* polar orthorhombic (Pca21) HfO2 with Ce on 12.5% of the cation sites, (001) film at -2% biaxial strain, one quasi-random Hf28Ce4O64 cell, uniform polarization reversal with oxygen crossing the cation planes, through Pbcm: r²SCAN+rVV10 (remark: this method missed its lab check; real films switch at far lower fields) forward intrinsic coercive field (maximum-slope estimate from the switching path) 17.9 MV/cm, backward intrinsic coercive field (maximum-slope estimate from the switching path) 17.6 MV/cm
* dissociation of adsorbed MoO2Cl2 into adsorbed MoO2Cl and Cl on the Mo-covered, Si-terminated Mo3Si(110) surface (17.7 Mo nm⁻²), 1.35 nm² cell: r²SCAN+rVV10//rev-vdW-DF2 (remark: the same calculation in rev-vdW-DF2 missed its lab check on clean surfaces' barriers) ETS − E(gas-phase reactant) -8.05 eV
* (101) face of α-cristobalite SiO2 bearing 2.4 –OSi(CH3)3 and 2.4 –OH groups per square nanometer, band of the symmetric C-H stretch of CH3 bonded to Si (the higher in wavenumber of 2 such; 2 modes per cell) at the reacting site after the step O-H* + HfCl4 → O-HfCl3* + HCl, 1.6 nm² cell: GGA-PBEsol (remark: not checked against measurements; one of several forms of this termination; the product may have lower forms) absolute IR intensity A per cell (E-field perpendicular to the surface) 2.7 km/mol
* hydroxylated monoclinic ZrO2(001), with 7.5 bridging OH per nm², reaction O-Zr(C5H5)(NMe2)2* + H2O → O-Zr(C5H5)(NMe2)(OH)* + HNMe2 (co-reactant's ligand exchange; following O-H* + ZrCp(NMe2)3 → O-Zr(C5H5)(NMe2)2* + HNMe2; the grafted Zr is bonded to two O and one OH of the surface), 1.07 nm² cell: transition-state theory on HSE06-D3(BJ)//r²SCAN+rVV10 (remark: r2SCAN+rVV10 missed its lab check on barriers; a higher saddle may lie on the way; the barrier may be largely the molecule's release from another site) log10 of the barrier-crossing rate in s⁻¹ per vacant site from the gas phase at 100 °C and 1 Torr 0.9, log10 of the barrier-crossing rate in s⁻¹ per vacant site from the gas phase at 200 °C and 1 Torr 1.1, log10 of the barrier-crossing rate in s⁻¹ per vacant site from the gas phase at 300 °C and 1 Torr 1.3, log10 of the barrier-crossing rate in s⁻¹ per vacant site from the gas phase at 400 °C and 1 Torr 1.4, log10 of the rate constant (s⁻¹) for reaction from the adsorbed state at 100 °C 1.6, log10 of the rate constant (s⁻¹) for reaction from the adsorbed state at 200 °C 3.9
* Sb2Te3, tellurium recoil atom, tetradymite structure, bonded to 3 Sb, 140-atom cell at 0 K, at r2SCAN+rVV10's lattice, kicked about 3° off [0001], 53° from pointing at a bonded neighbour, on a line that passes 2.3 Å from the Te atom 3.8 Å ahead, one trajectory after a recoil of 11.9 eV: r²SCAN molecular dynamics time of maximum potential energy 318.9 fs, displacement of the primary knock-on atom from its lattice site at maximum potential energy 2.30 Å, minimum Sb–Sb distance reached in the cell 3.22 Å, closest approach between any antimony atom and any tellurium atom in the cell 2.52 Å, minimum Te–Te distance reached in the cell 2.77 Å
* bare Ir(111), band of the Ir-C stretch of CH2 bonded to C and Ir (2 modes per cell) at the reacting site after the step ZnEt* → Zn* + Et* (earlier: ZnEt2 dissociates at its bond to Et), 1.0 nm² cell: rev-vdW-DF2 (remark: not checked against measurements; the product may have lower forms) absolute IR intensity A per cell (E-field perpendicular to the surface) 0.3 km/mol
* alpha-Al2O3 (R-3c), substitutional Hg on the Al site, net spin 1 μB at charge -2 and 0 μB at charge -3: DD-r²SCAN charge-state transition level (2-/3-) referenced to the VBM 8.62 eV, charge-state transition level (2-/3-) under the CBM 1.53 eV
* MoF6 adsorbed on hydroxylated m-HfO2(001), 7.6 bridging OH nm⁻², coverage 0.95 per nm², intact: r²SCAN+rVV10 (remark: at best metastable, as a reacted form is lower in r2SCAN+rVV10) shortest bond from adsorbate F to surface Hf 2.16 Å, shortest bond from adsorbate Mo to surface O 1.88 Å, closest H···F hydrogen-bonding contact, surface O-H as donor 1.66 Å, largest Mo-F bond length change upon adsorption 0.280 Å
* (0001) face of bare rhenium, ordered monolayer of the thiol C8H18S (R-SH → RS* + ½ H2, R = octyl): BEEF-vdW on rev-vdW-DF2 geometries (remark: this kind of calculation missed its lab check) packing density with the lowest energy per molecule among 3.81, 4.36 and 5.08 3.81 molecules/nm²
* Al2Pt (Fm-3m), one Br atom captured by the Pt monovacancy, Br next to 8 Al, including the vacancy's formation, Br taken from Br2 gas, removed Pt referred to the pure element: r²SCAN+rVV10 on rescaled r²SCAN geometries (remark: not checked against measurements) heat of solution without zero-point correction 2.39 eV, impurity solution energy after r2SCAN zero-point correction 2.39 eV
* Si, S–O complex (S_{Si}–O_{i}), in its lowest form at each charge: HSE lowest principal value of the defect elastic dipole, q = +1, Fermi energy at the valence-band maximum (expansion positive) -0.3 eV, intermediate principal double-force moment of the defect (elastic dipole, positive = expansive), charge +1, Fermi level at the top of the valence band 6.9 eV, highest principal component of the elastic dipole tensor, P_max (charge state +1, Fermi level at the valence band maximum, positive for expansion of the host) 17.5 eV
* Sc in place of one Al atom 2.7 Å below the Al-terminated γ-TiAl(110) surface, indices of the four-atom cell: r²SCAN+rVV10 on rescaled rev-vdW-DF2 geometries (remark: the same calculation in rev-vdW-DF2 missed its lab check on pure metals; the slab may have a lower magnetic state) substitution energy E_sub (Sc on the Al site, elemental solid reference states) 1.70 eV, energy of the impurity at this site relative to the same kind of site 5.5 Å deep (negative means more stable here) -0.07 eV
* NiSi (Pnma), random substitution of nickel by niobium, 6.2 per 100 lattice sites, or 12% of the Ni sites: GGA-PBEsol (remark: a cell changed shape, which a film might not allow; not fully relaxed) ρ 6.07 g/cm³, (V − V_perfect)/V_perfect at equal number of lattice sites (uncertainty ≥ 0.5 pp) 5.3 %
* gas-phase ligand exchange Nb((CH3)3CN)(N(CH3)2)3 + AlH(CH3)2 → NbH((CH3)3CN)(N(CH3)2)2 + Al(N(CH3)2)(CH3)2: r²SCAN-D4//ωB97X-D3(BJ) (remark: not checked against measurements) reaction enthalpy ΔHr (298 K) -7.3 kJ/mol
* layered hexagonal AlN alloyed with Mg and Si (8.33% and 8.33% of the cation sublattice, respectively), flat layers imposed, clamped to the wurtzite phase's (0001) plane at 0% biaxial strain, one quasi-random Al40Mg4Si4N48 cell: r²SCAN+rVV10 effective coordination number (ECN) of N 3.5, average bond length of N 1.821 Å
* aqueous Si-O scission with H3PO4 as the etching species (Si(OSiH3)(OH)2-OSiH3 cluster for SiO2), 4 further explicit waters, etchant at 1 mol/L, associative path: LC-ωPBE-D3(BJ)/SMD//B3LYP-D4 (remark: this method missed its lab check; the change with temperature is unreliable) log10(k_Eyring/s⁻¹) per bond at 80 °C with 1 mol/L etchant 1.3, log10(k_Eyring/s⁻¹) per bond at 160 °C with 1 mol/L etchant 1.4
* TiSi (Pnma), interstitial Ar, under 1 bar of Ar, if no compound forms: r²SCAN (remark: not checked against measurements; the small cell strains the interstitial, raising its energy) log₁₀ ceq (dissolved Ar atoms per host atom, T = 100 °C) -147.4, log₁₀ ceq (dissolved Ar atoms per host atom, T = 400 °C) -85.0, log₁₀ ceq (dissolved Ar atoms per host atom, T = 800 °C) -56.0
* aqueous Cd-S scission with HBr as the etching species (Cd(OH)(H2O)2-SH cluster for CdS), 3 further explicit waters, etchant at 1 mol/L, its parts already together, a path on which the metal first binds the new group: ωB97M-V/SMD//B3LYP-D4 (remark: this method missed its lab check; the change with temperature is unreliable; the metal has fewer neighbors than in many solids, so may react far more easily than its film; the metal may hold too few waters; ωB97M-V's barriers on metals are below measured ones) Gibbs free energy of activation ΔG‡ at 80 °C for the greatest climb from the reactants or any previously reached minimum 54.5 kJ/mol, log₁₀(k_TST/s⁻¹) per bond (80 °C, [preassociated etchant] = 1 M) 4.8
* non-crystalline In–Ga–Zn oxide with [In]:[Ga]:[Zn] = 4:1:1, In atom (with a share of the trapped electrons; neighbours O at 2.05, 2.19, 2.28 and 2.47 Å; nearest metal In at 2.89 Å; 5.79 Å from the defect) at interstitial H (charge -1; as a hydroxyl; nearest metals In at 2.6 Å, In at 2.7 Å, In at 2.8 Å, Zn at 3.2 Å and In at 3.2 Å): r²SCAN (remark: such values missed their lab check, which had only other elements; a learned potential made the glass; it may ionize in a larger cell; metals trap two of the electrons, and in HSE06 such forms are almost never as stable as charge +1; the sign means little, as η is near 1) nuclear quadrupole interaction constant C_Q(¹¹⁵In) -305 MHz, η (EFG) 0.92
* hydroxylated wurtzite ZnO(0001) surface with 5.6 OH per nm² in bridge sites, surface Zn atom (bonded to 3 O, and to N of the adsorbate; 1.3 Å below the adsorbate-free surface's top heavy atom) beside reacted trisilylamine (split into H8NSi3 (on O and Zn) and H (on Zn)), coverage 0.92 per nm²: r²SCAN ΔSCF on r²SCAN+rVV10 geometries (remark: its lab check passed, but had no case like this; the slab has an unscreened polarization field; the slab's own field lowers the top's lines by roughly 0.2 eV against the substrate's; its calibration, in a metal, may not carry over; other products may be lower) Zn 2p3/2 binding energy (referenced to the vacuum level of the adsorbate-free surface, calibrated to one measured line) 1024.49 eV
* polar o-phase (Pca21) Hf0.5Zr0.5O2 (001) film with 6 layers of metal ions and vacuum on both sides, polar axis c, Hf and Zr in alternate planes, 1×2 cell, with 2 × (OH⁻ added on the positive face and H⁺ added on the negative face), doped with 2 Ga for Hf and 1 O vacancy per 53 Å² cell, dopants in the middle layers: LDA on r²SCAN+rVV10 geometries (remark: not checked against measurements; the doped film is only metastable; includes a lasting rearrangement of the host; includes a rearrangement of a face) doping energy per Ga atom, β-Ga2O3 source and m-HfO2 sink 0.742 eV per Ga
* GaF3(01-12) at its sixfold site, reaction Ga* + 3 F* + 3 SiBr4(g) → Ga vacancy + GaBr3(g) + 3 SiFBr3(g) at a top Ga atom (originally bonded to 6 F), 2.01 nm² cell: ωB97M-V//r²SCAN+rVV10 (remark: r2SCAN+rVV10 missed its lab check on which materials etch) overall ΔE per removed atom 1.19 eV
* wurtzite AlN (P63mc), Si on Al's site next to Y on Al's site, charge 0, spin 1/2, about C1 symmetry, nucleus: Al with 4 N at 1.88 to 1.90 Å, 3.12 Å from the atom with the most spin: r²SCAN on HSE06 geometries (remark: the isotropic part lacks core polarization) a_iso(²⁷Al) 58.1 MHz, b(²⁷Al) = (A∥ − A_iso)/2 2.61 MHz
* the gas-phase protolysis W(CH3)6 + HCOOH → W(HCOO)(CH3)5 + CH4: PW6B95-D3(BJ)//ωB97X-D3(BJ) (remark: the same calculation in ωB97M-V missed its lab check on transition metals' reaction enthalpies) reaction enthalpy ΔHr (298 K) -155.2 kJ/mol
* adsorbed CH2CH2OH on Rh(111) bearing 1.3 preadsorbed 1,1,1,5,5,5-hexafluoroacetylacetonate (hfac) groups per nm², 1.57 nm² cell, hfac: hexafluoroacetylacetonate: rev-vdW-DF2 shortest C–Rh bond length between adsorbate and surface 2.10 Å, shortest O–Rh bond length between adsorbate and surface 2.14 Å, longest C-H bond length in the adsorbate 1.11 Å, C-C bond length of the adsorbed species 1.51 Å, C–O bond distance in the adsorbate 1.46 Å, O–H bond distance in the adsorbate 0.99 Å
* gaseous Sn(iPr)(NMe2), name: (dimethylamido)(isopropyl)tin: binary-encounter-Bethe (BEB) theory on G0W0 levels//ωB97X-D3(BJ) (remark: this method missed its lab check) maximum total ionisation cross section by electron impact 22.7 Å²
* the gas-phase oxidative addition MoHCp(CO)2 + CH3OH → MoH2(CH3O)Cp(CO)2: PW6B95-D3(BJ)//ωB97X-D3(BJ) (remark: the same calculation in ωB97M-V missed its lab check on activation energies) 298 K activation enthalpy for the singlet channel measured from the separated-reactant asymptote 17.0 kJ/mol
* a-GeSe2, reaction Ge-Se + H2O → Ge-OH + H-Se of one molecule with one Ge-Se bond, at one 2.4 Å bond picked as typical, with the attacked Ge bonded to 4 Se, and the leaving Se to 2 Ge at an angle of 101° to the bond: r²SCAN+rVV10 (remark: this method missed its lab check on reaction energies; a learned potential made the glass) reaction energy ΔE referenced to the isolated molecule and the bare glass, negative if favorable 0.45 eV
* non-crystalline In–Ga–Zn oxide with [In]:[Ga]:[Zn] = 1:4:1, O atom (bonded to 1 In, 1 Ga and 1 Zn; 3.25 Å from the defect) at an O vacancy holding one H (charge +1; as H on metal; the missing O was bonded to 1 In and 2 Ga; nearest metals Ga at 2.1 Å, In at 2.5 Å, Ga at 2.6 Å, Ga at 3.2 Å and Ga at 3.4 Å): r²SCAN (remark: not checked against measurements; a learned potential made the glass; without the cell's charged background, about 0.2 eV higher per unit of positive charge; with the core hole its sign may differ) ΔEB(O 1s, initial state) with respect to the pristine-film O average -0.33 eV, change in the atom's initial-state O 1s binding energy on introducing the defect 0.28 eV
* gas-phase reaction Rh(Me-amd)(CO)2 + CH3OH → RhH(Me-amd)(CH3O)(CO)2, Me-amd: N,N'-dimethylacetamidinate: PBE0-D3(BJ)//ωB97X-D3(BJ) (remark: the same calculation in ωB97M-V missed its lab check on transition metals' reaction enthalpies; a species has a lower, rearranged form) reaction enthalpy ΔHr (298 K) 89.9 kJ/mol
* RuCl2(CO)2 adsorbed on Al/Ru-terminated RuAl(110): rev-vdW-DF2 Ru–C bond distance in the adsorbate 2.02 Å, C–O bond distance in the adsorbate 1.24 Å, Ru–Cl bond distance in the adsorbate 2.60 Å
* reaction AlH(N(CH3)2)2* → AlH(N(CH3)2)* + N(CH3)2* on Al-terminated NiAl(100): rev-vdW-DF2 stretched Al-N bond length in the TS geometry (bond breaking) 3.27 Å, imaginary frequency of the transition state (magnitude, rigid slab) 107 cm⁻¹, net Bader charge of the adsorbate at the transition state -1.55 e, ΔZPE‡ (forward) -0.07 eV